According to HSE06, ilmenite-type MgSnO$_3$ has a mass that the first step gives off as O2 of 8.4 %.
According to r²SCAN+U, NiZr(BO$_3$)$_2$ [R$\bar{3}$, rhombohedral] has a mass that the first step gives off as O2 of 6.0 %.
At the r²SCAN level, CuNi$_2$O$_4$ [C2/m, monoclinic] shows a mass that the first step gives off as O2 of 2.3 %.
At the r²SCAN+U level, Pb5ZrTi4O15 [Cmm2] shows a mass that the first step gives off as O2 of 1.3 %.
At the r²SCAN level, SrFeIrO$_6$ [P312, trigonal] shows a mass that the first step gives off as O2 of 1.7 %.
At the r²SCAN level, Ca2PtIrO6 [C2/m] shows a mass that the first step gives off as O2 of 1.4 %.
According to r²SCAN, Nd$_2$CuSnO$_6$ [P2$_1$/m, monoclinic] has a mass that the first step gives off as O2 of 1.4 %.
At the r²SCAN level, Sr$_2$GaIrO$_6$ [C2/m, monoclinic] shows a mass that the first step gives off as O2 of 1.0 %.
At the r²SCAN level, Ba$_3$Ru$_2$O$_9$ [R$\bar{3}$m, rhombohedral] shows a mass that the first step gives off as O2 of 1.5 %.
At the r²SCAN+U level, Y$_3$U$_2$O$_{10}$ [C2/m, monoclinic] shows a mass that the first step gives off as O2 of 0.7 %.
According to r²SCAN+U, SrTi$_2$Nb$_2$O$_6$ [P4/mmm, tetragonal] has a mass that the first step gives off as O2 of 5.2 %.
According to HSE06, Ag2GaAlO4 [Pc] has a mass that the first step gives off as O2 of 2.1 %.
At the r²SCAN+U level, Li$_4$Ni$_3$Sn$_3$Nb$_2$O$_{16}$ [Cm, monoclinic] shows a mass that the first step gives off as O2 of 4.8 %.